Calculated properties

formula; space group; functional; E_form [eV/atom]; measured
Co3Ir3W2; P-6m2, no. 187; PET-OMat-S (machine-learned potential); -0.2; -
Mo4NiTa5; P4/mmm, no. 123; r²SCAN; -0.2; -
WTe2 (tungsten(IV) telluride); Pnma, no. 62; rVV10; 0.0; WTe2 (Pmn21): formation enthalpy = -38 kJ/mol, or -0.131 eV/atom (single crystal, 298.15 K, fluorine combustion calorimetry)
CdCu2S3SeSi; Cm, no. 8; HSE06; -0.6; -